DFT results

Crystal, Space group, Theory, Result
calcium gold indium germanide (Ca₂Au₃In₄Ge₂), "Cmmm, No. 65", r2SCAN meta-GGA, 5d orbital population per Au atom (occupied states) 9.6; centroid of the occupied Au 5d PDOS (EF = 0) -5.27 eV; 5s orbital population per In atom (occupied states) 1.2; centroid of the occupied In 5s PDOS (EF = 0) -5.74 eV; 5p orbital population per In atom (occupied states) 2.2; centroid of the occupied In 5p PDOS (EF = 0) -3.48 eV
CsPaH2F8, P-3, r2SCAN meta-GGA, 1s orbital population per H atom (occupied states) 0.2; band center ε_1s − E_VBM of occupied H states -5.29 eV; 2p orbital population per F atom (occupied states) 5.4; band center ε_2p − E_VBM of occupied F states -1.47 eV
indium tungsten oxide (In₆WO₁₂), "R3̄, No. 148", r2SCAN meta-GGA, 5s orbital population per In atom (occupied states) 0.5; band center ε_5s − E_VBM of occupied In states -4.58 eV; 5p orbital population per In atom (occupied states) 0.7; band center ε_5p − E_VBM of occupied In states -2.88 eV; 5d orbital population per W atom (occupied states) 3.0; band center ε_5d − E_VBM of occupied W states -3.98 eV
La5P4O, I4, r2SCAN+rVV10, 5d orbital population per La atom (occupied states) 1.9; centroid of the occupied La 5d PDOS (EF = 0) -2.96 eV; 4f orbital population per La atom (occupied states) 0.2; centroid of the occupied La 4f PDOS (EF = 0) -2.22 eV; 3p orbital population per P atom (occupied states) 3.8; centroid of the occupied P 3p PDOS (EF = 0) -2.36 eV
Sr-Pd-Zn compound Sr₆Pd₃Zn, "P2₁/m, No. 11", r2SCAN meta-GGA, 4d orbital population per Pd atom (occupied states) 9.7; centroid of the occupied Pd 4d PDOS (EF = 0) -2.82 eV; 3d orbital population per Zn atom (occupied states) 10; centroid of the occupied Zn 3d PDOS (EF = 0) -7.46 eV
K₂BiHCl₆, "P1, No. 1", r2SCAN+rVV10, 3p orbital population per K atom (occupied states) 6.0; band center ε_3p − E_VBM of occupied K states -11.42 eV; 6s orbital population per Bi atom (occupied states) 2.0; band center ε_6s − E_VBM of occupied Bi states -8.71 eV; 6p orbital population per Bi atom (occupied states) 1.8; 1s orbital population per H atom (occupied states) 0.5
Ca2InSn, P4/mmm, r2SCAN meta-GGA, 5s orbital population per In atom (occupied states) 1.6; centroid of the occupied In 5s PDOS (EF = 0) -5.22 eV; 5p orbital population per In atom (occupied states) 2.7; centroid of the occupied In 5p PDOS (EF = 0) -1.81 eV; 5s orbital population per Sn atom (occupied states) 1.6; centroid of the occupied Sn 5s PDOS (EF = 0) -7.09 eV
Zn-In-Ga compound Zn₂InGa₄, "Immm, No. 71", r2SCAN meta-GGA, 4s orbital population per Ga atom (occupied states) 1.2; centroid of the occupied Ga 4s PDOS (EF = 0) -5.98 eV; 4p orbital population per Ga atom (occupied states) 2.3; centroid of the occupied Ga 4p PDOS (EF = 0) -3.92 eV
K2GaCl4F, P4/mmm, r2SCAN+rVV10, 3p orbital population per K atom (occupied states) 6.0; band center ε_3p − E_VBM of occupied K states -11.19 eV; 4s orbital population per Ga atom (occupied states) 0.7; band center ε_4s − E_VBM of occupied Ga states -6.82 eV; 4p orbital population per Ga atom (occupied states) 0.8; band center ε_4p − E_VBM of occupied Ga states -3.15 eV
Na₂CdGe₂Se₆, "Cc, No. 9", r2SCAN+rVV10, 4d orbital population per Cd atom (occupied states) 10; band center ε_4d − E_VBM of occupied Cd states -7.71 eV; 4s orbital population per Ge atom (occupied states) 1.3; band center ε_4s − E_VBM of occupied Ge states -9.41 eV; 4p orbital population per Ge atom (occupied states) 2.3; 4p orbital population per Se atom (occupied states) 4.7
Zr-Zn-Al compound Zr₄Zn₃Al, "P4/mmm, No. 123", r2SCAN meta-GGA, 4d orbital population per Zr atom (occupied states) 3.4; centroid of the occupied Zr 4d PDOS (EF = 0) -1.71 eV; 3d orbital population per Zn atom (occupied states) 9.9; centroid of the occupied Zn 3d PDOS (EF = 0) -7.25 eV; 3p orbital population per Al atom (occupied states) 2.3; centroid of the occupied Al 3p PDOS (EF = 0) -2.72 eV
calcium zirconium platinum germanide (Ca₂ZrPt₄Ge₃), "P4̄m2, No. 115", r2SCAN meta-GGA, 4p orbital population per Ge atom (occupied states) 3.2; centroid of the occupied Ge 4p PDOS (EF = 0) -3.76 eV
Ru₂GeP, "P2₁/c, No. 14", r2SCAN meta-GGA, 4d orbital population per Ru atom (occupied states) 7.4; centroid of the occupied Ru 4d PDOS (EF = 0) -2.78 eV; 4s orbital population per Ge atom (occupied states) 1.3; centroid of the occupied Ge 4s PDOS (EF = 0) -9.11 eV; 4p orbital population per Ge atom (occupied states) 2.6; centroid of the occupied Ge 4p PDOS (EF = 0) -3.86 eV
lanthanum yttrium antimonide (LaYSb), "P4/nmm, No. 129", r2SCAN+rVV10, 5d orbital population per La atom (occupied states) 2.2; centroid of the occupied La 5d PDOS (EF = 0) -1.74 eV; 4f orbital population per La atom (occupied states) 0.1; centroid of the occupied La 4f PDOS (EF = 0) -1.58 eV; 4d orbital population per Y atom (occupied states) 2.1; centroid of the occupied Y 4d PDOS (EF = 0) -1.40 eV
Li₂TlPSe₄, "I4̄2m, No. 121", r2SCAN+rVV10, 6s orbital population per Tl atom (occupied states) 1.9; band center ε_6s − E_VBM of occupied Tl states -4.15 eV; 6p orbital population per Tl atom (occupied states) 1.1; 3p orbital population per P atom (occupied states) 2.9; 4p orbital population per Se atom (occupied states) 4.6; band center ε_4p − E_VBM of occupied Se states -2.43 eV
CrCo2Pt3, Cmmm, r2SCAN meta-GGA, 3d orbital population per Cr atom (occupied states) 4.9; centroid of the occupied Cr 3d PDOS (EF = 0) -2.05 eV; 3d orbital population per Co atom (occupied states) 7.6; centroid of the occupied Co 3d PDOS (EF = 0) -2.69 eV; 5d orbital population per Pt atom (occupied states) 9.0; centroid of the occupied Pt 5d PDOS (EF = 0) -3.79 eV